Calculated properties

| formula | symmetry | system | functional | result |
|---|---|---|---|---|
| Ni₅Pt₄Fe₄ | I4/m, tetragonal | - | r²SCAN | unit-cell edge length a 9.423 Å; lattice constant c 3.716 Å; mass per unit volume 13.05 g/cm3; average nearest-neighbor distance 2.490 Å; average bond length from Fe to its 12 closest atoms 2.615 Å |
| CdBeSe₂ | Pmn2₁, orthorhombic | Au-for-Be substitution, 1 of 8 replaced | r²SCAN | unit-cell edge length a 3.977 Å; unit-cell parameter b 8.126 Å; lattice constant c 5.650 Å; average nearest-neighbor distance at the 4-coordinate dopant site 2.577 Å; volume change per atom 2.441 % |
| Sr6Zn5Al | P2/m | Ga substituting for Al, 1 in 4 | r²SCAN | unit-cell edge length a 5.483 Å; unit-cell parameter b 7.856 Å; lattice constant c 8.668 Å; average nearest-neighbor distance at the 14-coordinate dopant site 3.586 Å; volume change per atom -0.297 % |
| In₂Hf₄BN | P3̄m1, trigonal | - | r²SCAN | unit-cell edge length a 3.345 Å; lattice constant c 14.73 Å |
| SnGe₅SeTe₅ | Pm, monoclinic | Ga-for-Sn substitution, 1 of 4 replaced | r²SCAN | unit-cell edge length a 7.835 Å; unit-cell parameter b 4.179 Å; lattice constant c 10.27 Å; average nearest-neighbor distance at the 6-coordinate dopant site 3.050 Å; volume change per atom -1.283 % |
| TiTa2NiSi4 | Pmm2 | Mo substituting for Ti, 1 in 4 | PBEsol | unit-cell edge length a 3.344 Å; unit-cell parameter b 7.455 Å; lattice constant c 4.580 Å; average nearest-neighbor distance at the 10-coordinate dopant site 2.687 Å; volume change per atom 0.065 % |
| RuMgCaH₆ | F4̄3m, cubic | Sc-for-Mg substitution, 1 of 8 replaced | r²SCAN | unit-cell edge length a 6.909 Å; average nearest-neighbor distance at the 12-coordinate dopant site 2.363 Å; volume change per atom 0.165 % |
| ordered CdSe₀.₂₅Te₀.₇₅ | P4̄m2, tetragonal | - | PBEsol | unit-cell edge length a 4.530 Å; lattice constant c 12.73 Å |